Calculated properties

We ran HISS on F_i defect in amorphous In-Ga oxide, cation ratio In:Ga = 1:1 (site occupied as fluoride at defect charge -1, F bound 1.97 Å from Ga and 2.24 Å from In, electron chemical potential at the CBM, ½F2 reference state) (remark: a learned potential made the glass; not checked against measurements; one site in one model) and found that its formation energy (charge -1) is -3.83 eV. When the gas-phase dissociative ionization e⁻ + CHClI2 → CClI2⁺ + H + 2 e⁻ is calculated with PBE0-D3(BJ)//ωB97X-D3(BJ), the thermochemical threshold energy at 0 K is 11.34 eV.